Computed values

LaRh2Sn [R-3m]
functional: r2SCAN meta-GGA
optical dielectric constant (real part, 633 nm): 1.9
imaginary part of the dielectric constant at a wavelength of 633 nm: 22

Na2AgSbCl6 [R3]
functional: r2SCAN+rVV10
electron eff. mass (ab plane): 1.2 m_e
electron effective mass along c: 0.65 m_e

Ca2IrO4 [Pbca]
functional: r2SCAN shifted to the HSE06 gap
refractive index for 589 nm light polarised parallel to the a-axis: 0.81
refractive index along the b axis at 589 nm: 1.09
index of refraction along c at a wavelength of 589 nm: 1.73

Cs2Bi2NpS6 [C2/m]
functional: r2SCAN+rVV10
conduction-band density-of-states effective mass: 13 m_e
effective density of states in the conduction band at room temperature: 1.2e+21 per cm³
spacing of the two lowest conduction bands in the spin channel of the CBM: 0.00 eV
m_h: 17 m_e
valence band DOS mass: 9.9 m_e
effective density of states for holes at room temperature: 7.8e+20 per cm³

Ba9Sn3N2 [P-3m1]
functional: r2SCAN meta-GGA
reflectivity (450 nm): 39 %
reflectivity (550 nm): 48 %
reflectivity (633 nm): 44 %
reflectivity (650 nm): 42 %

C14H14Cl2N4Zn [P21]
functional: r2SCAN+rVV10
nearest-neighbour C–H distance: 1.08 angstrom
nearest-neighbour C–N distance: 1.34 angstrom
closest C–C contact distance: 1.38 angstrom
nearest-neighbour Zn–N distance: 2.01 angstrom
nearest-neighbour Zn–Cl distance: 2.24 angstrom

Co3NiGa4 [P4/mmm]
functional: r2SCAN meta-GGA
shear modulus μ: 81.4 GPa
Young modulus: 212 GPa
Poisson coefficient: 0.30
density ρ: 9.08 g/cm^3
bulk modulus under hydrostatic loading: 180 GPa
universal anisotropy index A^U: 0.89

EuAlTeO6 [P312]
functional: r2SCAN meta-GGA
average Bader volume of Eu: 15.6 Å3
average Bader volume of Al: 3.2 Å3
average Bader volume of Te: 8.3 Å3
average Bader volume of O: 13.9 Å3

Rb3K3NiBr8 [R-3m]
functional: r2SCAN+U+rVV10
mean atomic volume: 37.7 Å³ per atom

ordered Ba0.75Ca0.25Se [P4/mmm]
functional: r2SCAN+rVV10
distance to the convex hull: 61 meV per atom
E_coh: 4.78 eV atom⁻¹
density ρ: 4.71 g/cm^3

RhF6 [Pnma]
functional: r2SCAN+rVV10
total magnetic moment per atom: 0.00 μB per atom

Sr3Cu2Fe2O5S2 [I4/mmm]
functional: r2SCAN meta-GGA
first-order pressure coefficient of the electronic gap: 53.4 meV/GPa
computed volumetric deformation potential of the energy gap: -5.44 eV
computed rate of change of the minimum vertical gap with the natural logarithm of volume: -5.56 eV
volume dependence of the magnetic moment, ∂ln m/∂ln V: 0.12
bulk modulus under hydrostatic loading: 102 GPa

Co3CrSe4 [P-43m]
functional: r2SCAN meta-GGA
total magnetic moment per atom: 0.00 μB per atom

Pt2AgSn4 [R-3m]
functional: r2SCAN meta-GGA
remark: metallic, and in good metals electrons carry most of the heat
Pugh's ratio B/G: 3.18
longitudinal sound velocity: 3.56 km s⁻¹
v_t: 1.67 km s⁻¹
Debye velocity: 1.88 km s⁻¹
Debye temperature (Θ_D): 200 K
lower limit of lattice thermal conductivity: 0.49 W m⁻¹ K⁻¹

Ca2YCu4Ge4 [Immm]
functional: r2SCAN meta-GGA
calcium 3d density of states at the Fermi energy per eV per calcium atom: 0.32
yttrium 4d density of states at the Fermi energy per eV per yttrium atom: 0.55
copper 3d density of states at the Fermi energy per eV per copper atom: 0.18
germanium 4s density of states at the Fermi energy per eV per germanium atom: 0.020
germanium 4p density of states at the Fermi energy per eV per germanium atom: 0.53

Ba2MgF6 [P-3m1]
functional: r2SCAN meta-GGA
Pugh's ratio B/G: 2.01
longitudinal sound velocity: 4.97 km s⁻¹
v_t: 2.72 km s⁻¹
Debye velocity: 3.03 km s⁻¹
Debye temperature (Θ_D): 372 K
lower limit of lattice thermal conductivity: 0.98 W m⁻¹ K⁻¹

K2PaPo3 [C2/m]
functional: r2SCAN+rVV10
nearest-neighbour Pa–Po distance: 3.19 angstrom
nearest-neighbour K–Po distance: 3.43 angstrom

Ca2MgNi16 [R3m]
functional: r2SCAN meta-GGA
elastic tensor component C11: 250 GPa
elastic tensor component C12: 92.3 GPa
elastic tensor component C13: 87.4 GPa
elastic tensor component C33: 278 GPa
elastic tensor component C44: 67.7 GPa
elastic tensor component C14: -3.5 GPa

Ti4Bi2P [I4/mcm]
functional: r2SCAN meta-GGA
computed electronic band gap E_g with SOC included: 0.00 eV

Sr4Zn3In [Pmm2]
functional: r2SCAN meta-GGA
ε_2 at 3 eV excluding the intraband (Drude) term: 4.8
ε_2 at 5 eV excluding the intraband (Drude) term: 3.5

Y4BiSbSe2 [P2/m]
functional: r2SCAN+rVV10
perceptual lightness L*: 61
CIE 1976 a* coordinate: 3
b*: -8
C*: 8

KRuIO6 [P312]
functional: r2SCAN shifted to the HSE06 gap
computed offset of the absorption onset above the band gap: 0.08 eV
direct absorption onset at α = 10 μm⁻¹: 1.97 eV
ideal solar conversion efficiency of a 0.5 micron thick PV cell without phonon-assisted absorption: 21.7 %

MgInMoO4 [Imma]
functional: r2SCAN+U
absolute value of the nuclear quadrupole coupling constant of indium: 50.2 MHz
highest ν_NQR(In): 8.29 MHz
electric field gradient (EFG) V_zz at molybdenum nuclei: 1.40 ×10²¹ V/m²
quadrupole asymmetry parameter for molybdenum: 0.40
absolute value of the nuclear quadrupole coupling constant of molybdenum: 0.744 MHz
highest ν_NQR(Mo): 0.217 MHz

Ra3ZnGe2O8 [P-3m1]
functional: r2SCAN meta-GGA
electron band mass: 0.33 m_e